| Formula | Space group | Method | Elastic Debye temperature [K] |
|---|---|---|---|
| Cs5AuAs2 | R-3m | PBEsol | 109.5 |